When the gas-phase reaction ZnCl(OiPr) → Zn(OiPr) + Cl is calculated with PBE0-D3(BJ), the Zn-L bond length in the reactant (L = leaving ligand, bound through Cl) is 2.068 Å, the Wiberg-Mayer bond order to the leaving group (total) is 0.51, the compliance-based force constant of the bond that breaks is 266 N/m, the total Bader charge of the departing ligand in the reactant complex is -0.57 e and the unrelaxed electronic dissociation energy is 442 kJ mol⁻¹. We ran PBE0-D3(BJ) on the gas-phase reaction ZnCl2 → ZnCl + Cl and found that its Zn-L bond length in the reactant (L = leaving ligand, bound through Cl) is 2.066 Å, its Wiberg-Mayer bond order to the leaving group (total) is 0.51, its compliance-based force constant of the bond that breaks is 273 N/m, its total Bader charge of the departing ligand in the reactant complex is -0.55 e and its unrelaxed electronic dissociation energy is 431 kJ mol⁻¹. We ran PBE0-D3(BJ) on the gas-phase reaction ZnCl(OEt) → Zn(OEt) + Cl and found that its Zn-L bond length in the reactant (L = leaving ligand, bound through Cl) is 2.067 Å, its Wiberg-Mayer bond order to the leaving group (total) is 0.52, its compliance-based force constant of the bond that breaks is 267 N/m, its total Bader charge of the departing ligand in the reactant complex is -0.57 e and its unrelaxed electronic dissociation energy is 442 kJ mol⁻¹. We ran PBE0-D3(BJ) on the gas-phase reaction ZnCl(OSiH3) → Zn(OSiH3) + Cl and found that its Zn-L bond length in the reactant (L = leaving ligand, bound through Cl) is 2.059 Å, its Wiberg-Mayer bond order to the leaving group (total) is 0.54, its compliance-based force constant of the bond that breaks is 277 N/m, its total Bader charge of the departing ligand in the reactant complex is -0.55 e and its unrelaxed electronic dissociation energy is 438 kJ mol⁻¹.